CoMnGe2 (space group C2/m, No. 12) / PBEsol / net magnetic moment: 0.2 μB/atom